C<sub>8</sub>H<sub>5</sub>F<sub>3</sub>N<sub>2</sub> [P3<sub>2</sub>]
functional: r2SCAN+rVV10 shifted to the HSE06 gap
long-wavelength index of refraction: 1.74
clamped-ion dielectric permittivity ε(∞): 3.02
n(589 nm): 1.79
birefringence in the long-wavelength limit: 0.210
Δn(589 nm): 0.237
Abbe value: 18

Cs<sub>5</sub>CuPoO<sub>2</sub> [P4/mmm]
functional: r2SCAN+rVV10 shifted to the HSE06 gap
long-wavelength index of refraction: 1.92
clamped-ion dielectric permittivity ε(∞): 3.67
n(589 nm): 2.01
birefringence in the long-wavelength limit: 0.036
Δn(589 nm): 0.064
lowest photon energy with direct absorption coefficient α<sub>dir</sub> ≥ 1 μm⁻¹: 3.18 eV